First-principles data

We ran r2SCAN+rVV10 on CdSnO2 in P4mm (at 1 GPa) and found that its atomic volume is 16.2 Å³/atom. When Mg<sub>5</sub>Zn<sub>3</sub>O<sub>8</sub> in #160 (+0.5% isotropic strain within the (0001) plane) is calculated with SevenNet-0 (machine-learned potential), the atomic volume is 10.0 Å³/atom. We ran MACE-MPA-0 (machine-learned potential) on Ga<sub>2</sub>AlInO<sub>6</sub> in #146 and found that its atomic volume is 10.4 Å³/atom. When Ba<sub>4</sub>PbSn<sub>5</sub>O<sub>15</sub> in #123 (-2% isotropic strain within the (001) plane) is calculated with PET-OMAD-S (machine-learned potential), the atomic volume is 13.6 Å³/atom.